DFT results

At the r2SCAN+rVV10 level, a shorted capacitor of polar (Pca21) Hf0.5Zr0.5O2 (001) between W(110) electrodes (8 cation planes thick, ordered alloy, bcc W strained to fit the film, abrupt single-domain model, polarization counted from cubic fluorite, with Sc in place of all the outermost cations and 1/2 O removed for each outermost cation at its top interface, polarized away from the top interface) (remark: the same calculation in HSE06 missed its lab check) shows a Φ_n (P pointing away from the interface) of 2.40 eV, a Φ_n (P pointing toward the interface) of 2.03 eV, a p-type SBH (polarization away from the interface) of 2.22 eV and a hole injection barrier at the electrode to which the polarization points of 2.58 eV.
According to HSE06 ΔSCF on r2SCAN geometries, P at the Si position complexed with P at the Si position in orthorhombic disilicon dinitride oxide (Si₂N₂O) in Cmc2₁, orthorhombic (charge 0, atom: P with 3 N at 1.53 to 1.68 Å and 1 O at 1.58 Å, part of the defect) (remark: such values missed their lab check, which had only other elements) has a P 2p core-level binding energy shift relative to substitutional P on the Si site in charge state +1 of -1.85 eV.
At the optB86b-vdW on r2SCAN geometries level, vacancy-assisted In migration in tetragonal TiAlN₂ in I4₁/amd, tetragonal (ordered alloy, substitutional on the N site, paired with a N vacancy) (remark: not checked against measurements; an upper bound; activation energies built on it missed their lab check) shows a migration energy along [010] of 3.42 eV, an upper bound on the barrier to 3D long-range migration, E_m of 3.42 eV and a highest transition-state energy among the impurity hops, referenced to the ground-state impurity–vacancy complex of 1.65 eV.
At the r2SCAN molecular dynamics level, the recoil ejection of H from the surface of clean Ge(100)-p(2×2) buckled-dimer surface after addition of 1.6 HF per nm² (individual trajectory of hydrogen recoiling perpendicularly outward from 0.15 Å below the slab's highest atom, initial kinetic energy 3.278 eV, 1 H–Ge bond to the surface, 0 K, 1.28 nm² cell) shows a site-projected magnetic moment of the H (atomic spheres) at 2.28 fs of 0.00 μ_B, a site-projected magnetic moment of the H (atomic spheres) at 5.35 fs of 0.00 μ_B, a site-projected magnetic moment of the H (atomic spheres) at 9.99 fs of 0.33 μ_B and a site-projected magnetic moment of the H (atomic spheres) at 16.62 fs of 0.37 μ_B.
According to HSE06, Te at the As position complexed with a vacant As site in gallium(III) arsenide (GaAs) (spin magnetic moments of 1 and 0 μB in charge states +1 and 0, respectively) (remark: one charge is never the lowest (negative U); one vibration describes it poorly; from an extrapolated curve; such values missed their lab check) has a Huang–Rhys factor on the q = +1 potential energy surface, starting from the q = 0 structure of 50.
At the HSE06 level, an oxygen vacancy (V_O) in the vicinity of the β-Ga₂O₃(2̄01)/amorphous SiO₂ interface (4.2 Å into the amorphous SiO2 from interface 2, at a site bonded to 2 Si, Fermi level at the VBM of β-Ga2O3, against O2 molecules) (remark: one site in one model; not checked against measurements) shows a defect formation energy E_f for q = +2 of -0.50 eV, a defect formation energy E_f for q = +1 of 2.65 eV and a defect formation energy E_f for q = 0 of 6.00 eV.
At the HSE06 on r2SCAN geometries level, an O atom (bonded to 3 Ga; 3.43 Å from the defect) at an O vacancy with one H 2.6 Å away (charge -1; as H on metal; the missing O was bonded to 4 Ga; the metals nearest to the vacant site are Ga at 1.5 Å, Ga at 1.8 Å, Ga at 2.3 Å, Ga at 2.3 Å and Ga at 3.3 Å) in amorphous form of Ga₂O₃ (remark: such values missed their lab check; a learned potential made the glass; metals trap two of the electrons) shows a ¹⁷O quadrupole coupling C_Q (eQV_zz/h) of 5.88 MHz.
According to r2SCAN, Hf at the Al position complexed with a vacant N site in aluminum nitride (AlN) (in the q = -2 charge state) (remark: the vacancy's electrons may be shared out unevenly) has a Bader charge on a single Al atom at 2.1 Å from the defect centre of 1.48 e, an average Bader charge of 2 Al atoms 2.2 Å from the defect center of 1.48 e, an average Bader charge of 3 N atoms 2.6 Å from the defect center of -2.27 e, a Bader charge on a single Al atom at 2.8 Å from the defect centre of 2.38 e, a Bader charge on a single N atom at 2.9 Å from the defect centre of -2.42 e and an average Bader charge of 3 Al atoms 3.3 Å from the defect center of 2.39 e.
According to PBEsol, polar orthorhombic (Pca21) Hf₀.₅Zr₀.₅O₂ with Ba on 3.12% of the cation sites and compensating vacancies on 1.56% of the O sites (film orientation (001), biaxial strain +3%, one Zr₁₆Hf₁₅BaO₆₃ SQS, switching path: uniform, via Pbcm, oxygen through the cation planes) (remark: not checked against measurements) has a polarization switching barrier of 156.3 meV per formula unit, an E_reversed − E_initial (dopants fixed in place) of 1.1 meV per formula unit and a spontaneous polarization P_s (half the switched charge along c) of 71.1 μC/cm2.
At the HSE06 level, V_As near the Al₂O₃/InAs(001) interface (In-terminated InAs) (5.1 Å deep in InAs, measured from interface 1 (upper cation-terminated (001) face of InAs against Al₂O₃), 4 In neighbours) (remark: one site in one model) shows a net spin magnetic moment in charge state -2 of 1 μ_B, a d_min(In–In) across the vacancy, q = -2 of 3.14 angstrom and a maximum on-site spin moment from Hirshfeld partitioning, on In, charge state -2 of 0.15 μ_B.
According to PBEsol on r2SCAN geometries, Sb on Nb's site in NbAl3 in I4/mmm (remark: not checked against measurements) has a heat of solution of antimony (references: bulk Sb and bulk Nb) of 4.83 eV.
According to r2SCAN, a free-standing wire, 1.21 nm across and running along [110], of cubic OsAl in Pm3̄m, cubic (36 atoms/cell, cell formula Al₁₈Os₁₈) (remark: magnetic here, unlike the bulk, perhaps spuriously) has an average change in bond distances from the unrelaxed bulk cut to the optimized geometry of -1.1 % and a max. NW cross-sectional width (nucleus to nucleus) of 10.9 angstrom.
At the HISS level, a V_O+NH defect near the interface of monoclinic-phase HfO₂(001) on amorphous SiO₂ (0.7 Å from interface 1 in m-HfO₂) (remark: one site in one model; not checked against measurements) shows a binding energy (positive if bound) relative to a free NH radical, charge +2 before and after of 1.95 eV, a binding energy (positive if bound) relative to a free NH radical, charge +1 before and after of 3.72 eV, a binding energy (positive if bound) relative to a free NH radical, charge 0 before and after of 6.14 eV and a binding energy (positive if bound) relative to a free NH radical (Fermi level at mid-gap of monoclinic HfO2) of 3.04 eV.
At the PBEsol ΔSCF on r2SCAN+rVV10 geometries level, a C atom (in C4H10Ga; bonded to 2 H, C and Ga; one of 2 alike) of reacted GaEt3 (split into C4H10Ga (on Al) and C2H5 (on Al)) on bare Al(111) surface (at a coverage of 0.91/nm²) (remark: its lab check passed, but had no case like this; other products may be lower) shows a C 1s binding energy (referenced to the Fermi level, calibrated to one measured line) of 283.69 eV.
According to r2SCAN, a Ga atom (bonded to 4 O; 2.86 Å from the defect) at an O vacancy (charge +2; the missing O was bonded to 3 In and 1 Ga; nearest metals Ga at 2.3 Å, In at 2.3 Å, In at 2.4 Å, In at 2.7 Å and Ga at 2.9 Å) in amorphous In-Ga oxide (In:Ga = 1:2) (remark: not checked against measurements; a learned potential made the glass; without the cell's charged background, about 0.2 eV higher per unit of positive charge; with the core hole its sign may differ) has an initial-state chemical shift of the Ga 1s binding energy from its mean in the defect-free film of 0.23 eV and an initial-state Ga 1s core-level shift (CLS) from the same atom's binding energy in the pristine structure of 0.13 eV.
According to HSE06-D3//r2SCAN+rVV10, the CF₃/monoclinic HfO₂(1̄11) adsorption system, bare surface (0.76 intact molecules per nm²) (remark: not checked against measurements) has an adsorption energy, negative when adsorption is favourable of -1.22 eV.
According to r2SCAN on r2SCAN+rVV10 geometries, a C atom (in C11H18OTi; bonded to 3 C and Ti; one of 5 alike) of the adsorbed product of the step O-H* + O-Ti(C5Me5)(OMe)2* → (O)2Ti(C5Me5)(OMe)* + MeOH (earlier: Ti(C5Me5)(OMe)3 binds at O-H and loses OMe as MeOH) on hydroxylated (001) face of anatase-phase TiO₂ bearing 4.7 terminal OH groups per square nanometer (at a coverage of 0.78/nm²) (remark: the real surface's full reconstruction is left out; the product may have lower forms) has an initial-state Bader charge of C (no core hole) of -0.14 e, a q_Bader(C) with the core hole (hole charge included) of -1.22 e, a ΔN_Bader of the adsorbate (core-hole state minus ground state, overestimates charge transfer) of 0.19 and a peak-to-peak variation of the initial-state carbon 1s shift among like atoms of 0.08 eV.
According to r2SCAN+rVV10, polar o-ZrO₂ with 6.25% of the cations replaced by Sn (film orientation (001), biaxial strain -2%, one Zr₃₀Sn₂O₆₄ SQS, switching path: uniform, via Pbcm, oxygen through the cation planes) has a mean anion displacement relative to the cations of 0.685 angstrom and a mean effective charge of an anion over its switching displacement of -1.97 e.
At the RPBE on r2SCAN geometries level, Si on Nb's site in amorphous NbN (mean over sites) (remark: not checked against measurements; a learned potential made the glass; only 2 sites gave a value; sites were chosen for an easy hop of the host's atom) shows an energy gained on bringing a Nb vacancy from far away to a neighbouring site of 0.11 eV and an activation energy of the vacancy hop relative to that of Nb itself (difference in barriers minus vacancy binding) of -0.20 eV.
According to B3LYP-D4/C-PCM, the first transition state in the aqueous cleavage of the Si-N bond of SiF2-NH in the ring SiF2NH(SiH2NH)3 (a cluster model of silicon nitride) by OH⁻ (3 further explicit waters, etchant at 1 mol/L, associative path; at this point: Si-O forms) has a distance between the central Si and the leaving N of 1.700 angstrom, an imaginary frequency magnitude of 51 cm⁻¹, an incipient Si–O bond length of 2.696 angstrom and a ∠(forming bond, bond to LG) of 77 degrees.
According to r2SCAN, cubic beryllium telluride (BeTe) in F4̄3m, cubic ([100] tensile deformation with full transverse and shear relaxation) (remark: past the first instability in r2SCAN) has a volume strain ε_V in tension at ε = 30% of 20.8 %, a volume strain ε_V in tension at ε = 32.5% of 23.2 %, a volume strain ε_V in tension at ε = 35% of 25.6 %, a volume strain ε_V in tension at ε = 37.5% of 28.2 %, a volume strain ε_V in tension at ε = 40% of 30.8 % and a volume strain ε_V in tension at ε = 42.5% of 33.5 %.
According to r2SCAN on r2SCAN+rVV10 geometries, a surface Mo atom (bonded to 10 Mo, and to N of the adsorbate; 0.2 Å above the adsorbate-free surface's top heavy atom; one of 3 alike) beside intact adsorbed Ta(NtBu)(NEt2)3 on bare Mo(110) surface (at a coverage of 0.65/nm²) has an initial-state Bader charge of Mo (no core hole) of 0.31 e, a q_Bader(Mo) with the core hole (hole charge included) of -0.16 e and a peak-to-peak variation of the initial-state molybdenum 3d5/2 shift among like atoms of 0.07 eV.
At the rev-vdW-DF2 level, the elementary step (CH₃)₂NNH₂* → CH₃N(CH₂)NH₂* + H* on CO-covered Ru(0001) with 9.8 preadsorbed CO per nm² (cell cross-section 1.02 nm^2) (remark: the layer rearranges into a higher form than its reference, and a lower one may exist) shows a carbon-hydrogen distance in the activated complex (bond being broken) of 1.49 angstrom, a modulus of the imaginary harmonic frequency of the transition structure on a rigid slab of 936 cm⁻¹, a net Bader charge on the adsorbate in the activated complex of 0.27 e and a change in forward activation energy on including zero-point energy of -0.15 eV.
At the HSE06-D3(BJ)//r2SCAN+rVV10 with a ωB97M-V cluster correction level, the etch step H(g) → H (on the site's own Si), with none of the surface's bonds parted (the first reaction of H• near the Si-Si chain bond of (*Si)(*SiF)2SiF) on Si(110), with one F on each top Si atom (1.25 nm² cell) (remark: not checked against measurements) shows a reaction energy ΔE_r (product relative to isolated reactants) of -0.42 eV.
At the r2SCAN ΔSCF on HSE06 geometries level, a Si atom (bonded to 3 C at 1.75 to 1.80 Å; 3.6 Å from the defect's centre; 1.2 Å into the 4H-SiC from the interface at the Si face (0001) of 4H-SiC) at a C dangling bond (backed by three Si, a C adatom over a second-layer C) with N in place of the C (charge 0; 0.3 Å into the amorphous SiO2 from the interface at the Si face (0001) of 4H-SiC) in a stack of 4H-SiC slab with SiO₂-covered polar surfaces (remark: atoms' shifts narrowly missed their lab check; one small model of the interface; atoms move off their sites; the frozen core made Si's shifts 12% too large in test molecules) shows a Si 2p chemical shift relative to the same atom in the absence of the defect of 0.41 eV.
At the r2SCAN+rVV10 on rescaled rev-vdW-DF2 geometries level, subsurface interstitial F under the Si-terminated ZrSi2(021) surface (axes c < a < b, 1.6 F atoms/nm², most stable site up to 2.58 Å deep) (remark: the same calculation in rev-vdW-DF2 missed its lab check on pure metals) shows an E_abs of F (gas ref. HF − 0.5 H₂, exothermic negative) of 0.95 eV and a relative energy vs. surface F of 2.50 eV.
According to HSE06 on r2SCAN geometries, an O atom (bonded to 3 In; 3.93 Å from the defect) at an O vacancy (charge +2; the missing O was bonded to 4 In; nearest metals In at 2.0 Å, In at 2.5 Å, In at 2.9 Å, In at 3.0 Å and Zn at 3.2 Å) in indium zinc oxide (amorphous, 5 In per 1 Zn) (remark: such values missed their lab check; a learned potential made the glass; includes a lasting rearrangement of the glass) has a ¹⁷O quadrupole coupling C_Q (eQV_zz/h) of 4.32 MHz.
According to HSE06 on r2SCAN geometries, a Ga atom (bonded to 4 O; 3.87 Å from the defect) at interstitial H (charge -1; as a hydroxyl; nearest metals Ga at 2.4 Å, Zn at 2.7 Å, Ga at 2.7 Å, Ga at 3.0 Å and Zn at 3.1 Å) in gallium zinc oxide (amorphous, 2 Ga per 1 Zn) (remark: such values missed their lab check; a learned potential made the glass; metals trap two of the electrons) has a quadrupole interaction constant C_Q of the ⁷¹Ga nucleus of 14.5 MHz.
According to ωB97M-V/C-PCM//B3LYP-D4, the aqueous cleavage of the Ga-O bond of Ga(OH)2(H2O)-OZn(OH)(H2O)2 (a cluster model of an oxide of In, Ga, Zn or Sn, such as IGZO or ITO) by oxalic acid (with 3 extra explicit water molecules and 1 M etchant, route where the new group first attaches to the metal) (remark: this method missed its lab check; no saddle was found, so a constrained structure stands in for it; in ωB97M-V/SMD it lies below a neighboring minimum, so is no barrier from that side; includes the metal's uptake of water; the metal may hold too few waters; forms with a further bridge, which can be much lower, were left out) has a Gibbs energy of the Ga–O bond-forming transition state (TS2) at 25 °C measured from the reactants at infinite separation of -65.0 kJ mol⁻¹.
According to r2SCAN+rVV10//rev-vdW-DF2, the reaction Al(iPr-amd)I* → Al(iPr-amd)* + I* on Al-terminated NiAl(100) (iPr-amd: N,N'-diisopropylacetamidinate) (remark: this method puts whole depositions too far uphill) has an energy of reaction with all species adsorbed separately of -0.23 eV.
At the harmonic transition-state theory on rev-vdW-DF2 level, the reaction Al(dmap)(CH3)2* → Al(CH3)2* + dmap* on Ni(111) (dmap: 1-dimethylamino-2-propoxide) (remark: this method missed its lab check on barriers; only an estimate, as no saddle converged; further bonds break past the saddle) shows a log10 k_b (s⁻¹ per site, unit coverages) at 300 °C of 2.4 and a log10 of the reactive sticking coefficient at 300 °C of -4.6.
According to rev-vdW-DF2, the band of the symmetric Si-O stretch of O bonded to two Si (mixed with the skeletal bend at Si bonded to C, Cl and two O; the higher in wavenumber of 2 such; 3 modes per cell) at the reacting site after the step O-H* + O-Si(nPr)Cl2* → (O)2Si(nPr)Cl* + HCl (earlier: Si(nPr)Cl3 binds at O-H and loses Cl as HCl) on amorphous SiO2 with 4.1 OH per nm² (1.5 nm² cell) (remark: not checked against measurements; one small patch, and a learned potential made the glass; the product may have lower forms; less sure, as it couples to atoms that were held) has an I_IR per cell (E ⊥ surface) of 7.3 km/mol.